DFT results

With r2SCAN+rVV10, we obtain for a surface Si atom (bonded to 3 N, and to Cl of the adsorbate; 0.3 Å below the adsorbate-free surface's top heavy atom) beside reacted SiH2Cl2 (split into ClH2Si (on N and Si) and Cl (on Si)) on bare (0001) face of beta-Si3N4 (surface coverage 0.67 nm⁻²) (remark: the surface is metastable, as it has a lower form; other products may be lower) a d_min(Si–N) of 1.61 angstrom, a distance from Si to its farthest bonded N neighbor of 1.77 angstrom and a Si–Cl bond length to the adsorbate of 2.30 angstrom.